Calculated properties

crystal, case, functional, remark, result
Mg segregant at the Σ11 (332)[1-10] STGB in fcc Cu, "solute swapped for a Cu atom 0.7 Å from the plane of the boundary, one per 1.20 nm² of boundary area", r²SCAN, this method missed its lab check, "dopant or impurity segregation energy, bulk Cu substitutional site as zero (negative if trapped) -0.17 eV"
Ni at the Cu(111)/α-quartz SiO2(0001) coincidence interface with O-terminated SiO2, "substitutional on Cu (1.1 Å from the interface plane, one solute per 0.66 nm²), 4:1 commensurate cells, misorientation 0°, SiO2 strains 2.8% and 2.8%", r²SCAN, "not checked against measurements; an idealized interface, with no sites tried inside the SiO2", "dopant or impurity segregation energy, bulk Cu substitutional site as zero (negative if trapped) 0.09 eV"
Bi at the metal/ceramic-type coincidence boundary joining Cu(111) to the Si-terminated (111) face of 3C-SiC, "on the most strongly compressed Cu site, 0.72 nm²/solute, 13:9 matched surface cells, rotated 13.9°, SiC strained by -1.4%/-1.4%", r²SCAN, "not checked against measurements; an idealized interface, with no sites tried inside the SiC", "dopant or impurity segregation energy, bulk Cu substitutional site as zero (negative if trapped) -0.02 eV"
nickel at the coincidence-lattice interface between the (001) faces of Cu and TiN, "substitutional on Cu (3.2 Å from the interface plane, one solute per 0.83 nm²), 13:9 commensurate cells, misorientation 33.7°, TiN strains 1.5% and 1.5%", r²SCAN, "not checked against measurements; an idealized interface, with no sites tried inside the TiN", "dopant or impurity segregation energy, bulk Cu substitutional site as zero (negative if trapped) 0.02 eV"
Cu(111)/bcc Ta(110) CSL heterointerface containing Be, "one solute atom per 0.78 nm², with Ta strained 3.1% and -2.7% to fit a 14:10 surface-cell match at 10.2° rotation", RPBE, "not checked against measurements; an idealized interface, with no sites tried inside the Ta", "ΔE_seg for the most stable segregation site, bulk Cu substitutional reference (negative = attractive) -0.21 eV"
W at the coincidence interface of Cu(111) with Ti(0001), "substituting on the most compressed Cu site, one solute atom per 0.66 nm², matched at 4:3 surface cells, rotated by 30°, Ti strained by -0.6% and -0.6%", r²SCAN, "not checked against measurements; an idealized interface, with no sites tried inside the Ti", "dopant or impurity segregation energy, bulk Cu substitutional site as zero (negative if trapped) -0.12 eV"
As at the Cu(111)/β-Si3N4(0001) coincidence interface, "lowest-energy interstitial site, 1 solute per 0.50 nm², 9:1 surface-cell coincidence, twist 0°, Si3N4 strain -0.3% and -0.3%", r²SCAN, "not checked against measurements; an idealized interface, with no sites tried inside the Si3N4", "dopant or impurity segregation energy, bulk Cu substitutional site as zero (negative if trapped) 0.61 eV"
Pt segregant at the N-terminated Cu(111)/WC-type TaN(0001) coincidence interface, "substitutional on Cu (0.8 Å from the interface plane, one solute per 0.66 nm²), 4:3 commensurate cells, misorientation 30°, TaN strains -0.6% and -0.6%", r²SCAN, "not checked against measurements; an idealized interface, with no sites tried inside the TaN", "dopant or impurity segregation energy, bulk Cu substitutional site as zero (negative if trapped) 0.96 eV"